Crystal & Space group & System & Method & Remark & Result \\
\hline
gas-phase reaction Al(hfac)Cl2 → Al(CF3C(O)CHCO)Cl2 + CF3 & - & hfac: hexafluoroacetylacetonate & PBE0-D3(BJ) & not checked against measurements & ΔH$_{rxn}$ at 298 K 377.8 kJ/mol; entropy of reaction at 298 K and 1 bar 201 J/(mol K) \\
cubic Y$_2$O$_3$ & Ia$\bar{3}$ & P-for-O substitution, best-case growth conditions for incorporation, μ_P = -0.07 eV and μ_O = -4.01 eV with the elemental standard states as zero & r²SCAN with HSE06 band edges & an unsure finite-size correction; not checked against measurements & charge-state +5 formation energy (E$_F$ at the VB maximum) -9.51 eV; charge-state +4 formation energy (E$_F$ at the VB maximum) -6.76 eV; charge-state +3 formation energy (E$_F$ at the VB maximum) -4.67 eV \\
aqueous cleavage of the Si-N bond of SiH-NH at a corner of the cage Si4(NH)6, whose other corners bear H (a cluster model of silicon nitride) by acid hydrolysis with H3O⁺ & - & 1 M etchant, 3 more waters treated explicitly, associative channel, distinct from the lowest-lying path found & ωB97M-V/C-PCM//B3LYP-D4 & this method missed its lab check; rough, as a constrained structure stands in for a saddle; a structure keeps a stray imaginary mode; ωB97M-V's Si-N barriers are far below those from measured etch rates & ΔG‡ at 25 °C (maximum rise in G from the reactants or any prior minimum) 5.6 kJ/mol \\
a-InGaZnO$_4$ (6.9 OH/nm²) & - & Si atom (in Cl5Si2; bonded to 2 Cl and Si, and to O of the surface) of the adsorbed product of the step O-H* + Si2Cl6 → O-Si(SiCl3)Cl2* + HCl (SiCl3 = trichlorosilyl), 0.86 nm⁻² coverage & PBEsol ΔSCF on r²SCAN+rVV10 geometries & its lab check passed, but had no case like this; one small patch, and a learned potential made the glass; the surface is metastable, as it has a lower form; the product may have lower forms & Si 2p3/2 core ionization energy (relative to the vacuum level of the surface with no adsorbate, calibrated using one experimental peak) 107.20 eV \\
beta-Ga$_2$O$_3$ & C2/m & Mg–Ga complex (Mg$_{Ga}$–Ga$_{i}$), +2 charge state, on two gallium sites, the first with 4 oxygen neighbors at 1.84–1.87 Å, the second with 6 at 1.94–2.07 Å & r2SCAN & such values missed their lab check & initial-state chemical shift of the oxygen 1s binding energy for one atom 0.9 Å from the centre of the defect, referenced to the perfect lattice 1.36 eV; O 1s binding energy shift from the defect-free crystal in the initial-state approximation, for one atom 2.4 Å from the defect centre (lower value of 2 site types at this distance) 0.96 eV; O 1s BE(defective) − BE(pristine), initial state only, 2-atom mean for the higher-valued of 2 kinds of site at 2.4 Å from the defect centre 1.40 eV; O 1s binding-energy shift from the defect-free crystal in the initial-state approximation (average of 2 atoms 2.7 Å from the defect center) 0.54 eV; O 1s binding-energy shift from the defect-free crystal in the initial-state approximation (average of 2 atoms 3.2 Å from the defect center) 0.54 eV; O 1s binding-energy shift from the defect-free crystal in the initial-state approximation (average of 2 atoms 3.3 Å from the defect center) 1.19 eV \\
Lu-doped wurtzite AlN with Lu on 33.3% of cation sites & - & (0001) film, ε$_{xx}$ = ε$_{yy}$ = -1%, single SQS cell (Al$_{32}$Lu$_{16}$N$_{48}$) & r²SCAN+rVV10 & - & crystal volume per cation-sublattice site 24.04 Å^3; axial ratio 1.576; mean u parameter 0.3874; average in-plane stress (positive = tensile, negative = compressive) -2.8 GPa \\
diamond cubic Si & Fd-3m & Tl on Si's site, charge 0, spin 1/2, about C3v symmetry, nucleus: Si with 4 Si at 2.35 to 2.36 Å, 5.82 Å from the atom with the most spin, mean of 3 alike & r²SCAN on HSE06 geometries & probably depends on the cell's size; the isotropic part lacks core polarization & isotropic part of the ²⁹Si hyperfine tensor -3.85 MHz; anisotropic HF interaction constant b for ²⁹Si (defined by A∥ = a + 2b) -1.63 MHz \\
reaction CHNC(CH3)NC* + O* → CNC(CH3)NC* + OH* on the Ru(10-15) surface & - & - & optB88-vdW//rev-vdW-DF2 & the same calculation in rev-vdW-DF2 missed its lab check & activation energy relative to the separately adsorbed reactants 1.58 eV \\
gas-phase EI fragmentation BF$_2$I + e⁻ → [BFI]⁺ + F + 2e⁻ & - & - & CCSD(T)//ωB97X-D3(BJ) & not checked against measurements & thermochemical onset at 0 K 14.49 eV \\
gas-phase reaction B(iPr)3 → BH(iPr)2 + propene & - & - & PBE0-D3(BJ) & - & modulus of the imaginary harmonic frequency of the transition structure 168 cm^-1; R$_{TS}$(C-H) for bond breaking 1.949 Å; R$_{TS}$(B-C) for bond breaking 1.963 Å; r‡(B···H), forming 1.228 Å \\
a-SiN:H ([H] = 20 at.%, cell composition Si$_{44}$N$_{62}$H$_{26}$) & - & one He atom & r²SCAN on r²SCAN+rVV10 geometries & not checked against measurements; the glass is a bond-switching model & overall permeation barrier along the optimal minimum-energy path (MEP) through the glass, referenced to the isolated gas species (5-cell median) 0.74 eV; median diffusion barrier over 5 cells (highest point on the lowest-barrier path through the glass, relative to the lowest-energy site) 0.63 eV \\
gas-phase ion-pair formation e⁻ + nBuOH → CH3CH2CH2CH2O⁺ (rearranged) + H⁻ + e⁻ & - & parent molecule: 1-butanol & r²SCAN-D4//ωB97X-D3(BJ) & not checked against measurements & thermochemical onset at 0 K 9.62 eV \\
beta-Si$_3$N$_4$ & - & P–H complex (P$_{Si}$–H$_{i}$), charge -1, spin 1/2, about C1 symmetry, nucleus: H with 1 N at 1.02 Å, part of the defect, 2.65 Å from the atom with the most spin & HSE06 & this charge is never the stable one & smallest-magnitude principal value of the ¹H hyperfine tensor -1.72 MHz; ¹H A-tensor principal component of second-largest magnitude -2.77 MHz; ¹H principal hyperfine coupling constant (largest in magnitude) 4.36 MHz \\
Y-doped wurtzite GaN with Y on 8.33% of cation sites & - & (0001) film, ε$_{xx}$ = ε$_{yy}$ = +1%, single SQS cell (Ga$_{44}$Y$_4$N$_{48}$) & r2SCAN & the same calculation in r2SCAN+rVV10 missed its lab check & in-plane optical dielectric constant (perpendicular to c) 5.65; high-frequency dielectric constant parallel to the c axis 5.73 \\
amorphous ternary oxide containing indium and zinc in a mole ratio of 1 to 1 & - & O atom (neighbours In at 2.10 Å (which has 6 O), In at 2.12 Å (4 O), In at 2.18 Å (6 O); 3.3 Å from the defect) at an O vacancy (charge +1; the missing O was bonded to 2 In and 2 Zn; nearest metals Zn at 1.9 Å, In at 2.0 Å, In at 2.1 Å, Zn at 2.3 Å and Zn at 3.1 Å) & HSE06 on r²SCAN geometries & not checked against measurements; a learned potential made the glass; it may ionize in a larger cell; this form is never the stable one in HSE06 & ¹⁷O Fermi contact term -35.9 MHz; ¹⁷O HFC tensor principal value of least magnitude -25.8 MHz; ¹⁷O hyperfine principal value (intermediate in magnitude) -26.0 MHz; largest-magnitude principal value of the ¹⁷O hyperfine tensor -56.0 MHz \\
Cl/Mo(110) & - & chlorine in the energetically favored site, area density 1.8 nm⁻² & rev-vdW-DF2 & this method missed its lab check on pure metals & adsorption energy (Cl taken from gaseous HCl minus ½ H2, negative if exothermic) -2.14 eV \\
gas-phase reaction Mo(cyclo[CH2CHCHCHCHCHCH])(CO)2 + cyclo[NHSiH2NHSiH2] → MoH(cyclo[CH2CHCHCHCHCHCH])(cyclo[NSiH2NHSiH2])(CO)2 & - & second reactant: a molecular model of a silazane ring of two Si; surface modeled: silicon nitride & ωB97X-D3(BJ) & - & H···N distance for the cleaved bond in the product 3.55 Å; Mayer's bond order for the ruptured hydrogen-nitrogen bond in the reaction product 0.00; r(Mo–H) for the bond formed in the product 1.69 Å; Mo–H Mayer bond order in the product (new bond) 0.80; r(Mo–N) for the bond formed in the product 2.13 Å; Mo–N Mayer bond order in the product (new bond) 0.73 \\
intermediate in the aqueous cleavage of the Si-O bond of Si(CH3)3-OSiH3 (a cluster model of a low-k organosilicate) by water (helped by H2SO4) & - & 3 further explicit waters, etchant at 1 mol/L, its parts already together, associative path; at this point: adduct & B3LYP-D4/C-PCM & - & interatomic distance r(Si-O) for the bond to the departing group 2.081 Å \\
HF$_2$⁻-induced splitting of Sn(OH)$_3$-OSn(OH)$_3$ (SnO$_2$ model cluster) at its Sn–O bond under aqueous conditions & - & 3 additional explicit waters, etchant concentration 1 mol/L, via initial coordination of the entering group to the metal & r²SCAN-D4/SMD//B3LYP-D4 & this method missed its lab check; the change with temperature is unreliable; the metal has fewer neighbors than in many solids, so may react far more easily than its film; the metal may hold too few waters; ωB97M-V's barriers on metals are below measured ones; forms with a further bridge, which can be much lower, were left out & log10 of the pseudo-first-order Eyring rate constant per bond in s⁻¹ at 80 °C and 1 mol/L etchant 6.2 \\
PtSi & Pnma & freestanding (010) thin film (t = 0.54 nm), 3 ML thick & RPBE on rescaled r²SCAN geometries & not checked against measurements & energy per atom relative to the bulk crystal at 0 K 0.435 eV per atom; surface excess energy based on nominal area at 0 K 1.22 J/m² \\
the aqueous equilibrium [Pt(H2O)4]²⁺ + C3H4N2 ⇌ [Pt(C3H4N2)(H2O)3]²⁺ + H2O & - & ligand, in any protonation state: pyrazole & ωB97M-V/SMD//B3LYP-D4 with 12 explicit outer waters & this method missed its lab check; the method's mean absolute error on like measurements is 1.8 log units & log10 K$_{assoc}$ at T = 25 °C 11.5; standard-state reaction Gibbs free energy (25 °C) -65.7 kJ/mol \\
Q³ α-cristobalite SiO$_2$(101) surface (4.9 SiOH nm⁻²) & - & band of the O-H stretch of OH bonded to Si (3 modes per cell) at the reacting site before the step O-H* + MoOCl4 → O-MoOCl3* + HCl, 1.6 nm² supercell & rev-vdW-DF2 & such values missed their lab check in r2SCAN+rVV10 & harmonic freq. (intensity-weighted avg.) 3621 cm^-1 \\
dissociative attachment process e + CuClBr → Cl⁻ + CuBr in the gas phase & - & - & PBE0-D3(BJ)//ωB97X-D3(BJ) & not checked against measurements; the double hybrid and the other functionals disagree & thermochemical onset at 0 K -0.77 eV \\
SiCl adsorbed on Mo/Si-terminated tetragonal MoSi2(110) & - & - & optB88-vdW//rev-vdW-DF2 & the same calculation in rev-vdW-DF2 missed its lab check & ΔE$_{form}$ with SiH$_4$, HCl and H$_2$ gases as the energy reference -1.51 eV \\